Simulation summary

rhombohedral ordered Si0.5Ge0.25Sn0.25 (space group R3m), neutral silicon vacancy (next to 4 Ge), pure-element reservoirs, 32-atom supercell; r²SCAN; E_f: 2.39 eV
In3GaSb4 (space group I-42m), neutral In vacancy (site 2 of 2), 40-atom cell, from the pure elements; r²SCAN (remark: doubtful); E_f: 2.59 eV
Sc4Cu2ZnAl (space group R-3m), neutral Zn-on-Cu antisite, 32-atom cell, from the pure elements; PET-MAD-S 1.6 (machine-learned potential); E_f: -0.30 eV
hexagonal WTaSSe3 (space group P-6m2), neutral selenium vacancy (site 2 of 3), pure-element reservoirs, 36-atom supercell; optB88-vdW (remark: doubtful: it includes the strain energy of another functional's geometry); E_f: 2.41 eV
tetragonal RhK4O5 (space group I4), neutral copper interstitial, pure-element reservoirs, 30-atom supercell; MACE-MPA-0+D3(BJ) (machine-learned potential); E_f: 0.31 eV
monoclinic Ni8YCa3 (space group Cm), neutral yttrium on the calcium site (next to 3 Ca, 12 Ni and 1 Y), pure-element reservoirs, 36-atom supercell; r2SCAN+rVV10; E_f: -0.82 eV
tetragonal NiRuScSi2 (space group I-4m2), neutral nickel vacancy, pure-element reservoirs, 25-atom supercell; LDA (remark: doubtful: it includes the strain energy of another functional's geometry); E_f: 2.54 eV
La5Zn3 (space group P4/mmm), neutral Zn interstitial, 32-atom cell, Zn-rich; HSE06 (remark: doubtful: it includes the strain energy of another functional's geometry); E_f: 0.91 eV
tetragonal Al4Pd4Ca3 (space group I-42m), neutral palladium vacancy, pure-element reservoirs, 33-atom supercell; PET-OMAD-S (machine-learned potential); E_f: 1.54 eV
tetragonal Ru6NbTa2Ti3 (space group P4mm), neutral tantalum vacancy (next to 8 Ru, 4 Ta and 2 Ti), pure-element reservoirs, 24-atom supercell; SevenNet-0 (machine-learned potential); E_f: 1.94 eV
monoclinic ZrS2I2 (space group C2/m), neutral zirconium on the sulfur site (site 1 of 2), pure-element reservoirs, 30-atom supercell; HSE06+D3(BJ) (remark: doubtful: it includes the strain energy of another functional's geometry); E_f: 1.35 eV
cubic HfYBa2O6 (space group Fm-3m), neutral yttrium on the barium site, pure-element reservoirs, 40-atom supercell; vdW-DF2 (remark: doubtful: it includes the strain energy of another functional's geometry); E_f: -1.14 eV
tetragonal AlAgAu14 (space group P4/mmm), neutral aluminum on the gold site (site 3 of 5), pure-element reservoirs, 32-atom supercell; MS2 (remark: doubtful: it includes the strain energy of another functional's geometry); E_f: -0.90 eV
tetragonal Ti3B2 (space group P4/mbm), neutral carbon interstitial, boron-rich, 30 atoms/cell; r2SCAN+rVV10; E_f: -0.41 eV
hexagonal Au4Mg6Sr (space group P-6m2), neutral oxygen interstitial, pure-element reservoirs, 33-atom supercell; MACE-MPA-0 (machine-learned potential); E_f: -3.26 eV
rhombohedral ordered Ga0.375Al0.625Sb (space group R3m), neutral antimony self-interstitial, pure-element reservoirs, 48-atom supercell; r²SCAN; E_f: 3.42 eV